Computed values

HSE06 gives Rb2HgF5 (P4/mmm, no. 123) (remark: without LO-TO splitting) a maximum zone-center phonon frequency (no LO-TO splitting) of 451 cm-1.

In experiments on unstrained MgSe (zinc blende, F-43m), the band gap is 4.05 eV (300 K). HSE06 gives wurtzite MgSe (P63mc) (+2% biaxial strain in the (0001) plane, other dimensions held) a calculated band gap E_g of 3.39 eV.

PET-OMat-S (machine-learned potential) gives BaGa2SiSe6 (P1, no. 1) an average volume per atom of 28.0 Å^3/atom.

r2SCAN predicts that MgGeTeO6 (P312, no. 149) has an electron effective mass m* of 0.38 m_0.

PET-OMat-S (machine-learned potential) predicts that Ca2C (Fm-3m) has a ΔE_f of 0.30 eV/atom.

N12 predicts that pyrite PtN2 has an average volume per atom of 9.2 Å^3/atom.

RPA@r²SCAN gives Zr3C2N (P-3m1) a ΔE_f of -1.34 eV/atom.

r2SCAN predicts that RbSnP (R3m) (remark: doubtful) has an electron effective mass m* of 0.36 m_0.

r²SCAN+SOC gives Nb5Hf (C2/m) an electronic density of states near the Fermi level (within about 0.2 eV) of 1.439 states/eV per atom.

r2SCAN predicts that ordered MgS0.25Se0.75 (Pm-3m, no. 221) (uniaxial strain ε = -1% along [001]) has a calculated minimum direct band gap of 2.559 eV.

PBEsol gives Ba2O2Te (C2/m, no. 12) a lowest ω_opt(Γ) (< 0 if imaginary) of 62.24 cm-1.

r2SCAN predicts that Zn2GaBiO6 (R3, no. 146) has a calculated density of 7.610 g/cm³, an average distance from each atom to its closest neighbor of 1.988 Å, an a-axis lattice constant of 5.242 Å, a length of lattice vector c of 13.90 Å and an average Zn-site bond length (6 nearest neighbors) of 2.141 Å.

PBEsol gives Hf2CSb (R-3m) a θ_D^el of 264.8 K.

MACE-MPA-0 (machine-learned potential) predicts that YMn2Ga2C (P4/mmm) (-1% uniaxial strain along [100]) has an average volume per atom of 14.3 Å^3/atom.

HSE06 gives TiZn2Ge (P4/mmm) a bulk modulus B of 114 GPa.

WC predicts that Ta2Ti2CN (P-3m1, no. 164) has an electronic density of states near the Fermi level (within about 0.2 eV) of 0.705 states/eV per atom.

LAK gives ZrGaAl (P4/nmm, no. 129) an electronic density of states near the Fermi level (within about 0.2 eV) of 0.375 states/eV per atom.

r2SCAN predicts that SrAuCuGe2 (I-4m2, no. 119) ((001) biaxial strain, ε_∥ = +2.25%, ε_⊥ = 0) has an electronic density of states near the Fermi level (within about 0.2 eV) of 0.314 states/eV per atom, an E_strained − E_unstrained of 10.47 meV atom⁻¹ and a mean biaxial stress (tension positive) of 3.557 GPa.

CHGNet 0.3.0 (machine-learned potential) predicts that La6Sb3Se2S (C2/m, no. 12) (uniaxial strain ε = +3% along [010]) has a lowest ω_opt(Γ) (< 0 if imaginary) of -53.42 cm-1.

optB88-vdW predicts that ZnTiF6 (R-3, no. 148) has an average volume per atom of 12.5 Å^3/atom.

PBEsol predicts that TiMo5RuAg (Pmm2) has a calculated band gap E_g of 0.00 eV.

r2SCAN predicts that Rb2SrCd2S4 (C2/m) has a static k value of 9.7.

PBEsol gives white tin (Sn) (biaxially strained by +1.6% in the (100) plane) an electronic density of states near the Fermi level (within about 0.2 eV) of 0.473 states/eV per atom, an average Fermi velocity of 12.69 10⁵ m/s, an E_strained − E_unstrained of 1.635 meV atom⁻¹ and a mean biaxial stress (tension positive) of 0.444 GPa.

PBEsol gives Cs2NaTaTe4 (I-42m, no. 121) a C33 of 28.31 GPa, a C44 of 2.97 GPa, a highest zone-center phonon frequency of the computed cell of 212.6 cm-1, a Hill-averaged Poisson ratio of 0.335, an isotropic aggregate V_P of 1.974 km/s and an isotropic aggregate V_S of 0.984 km/s.